First-principles data

Crystal	Symmetry	Case	Theory	Mean isomer shift δ with respect to CaSnO3 or SnO2 [mm/s]
Sr3Ag4Sn4	Immm, #71	119Sn Mössbauer parameters	r2SCAN	2.09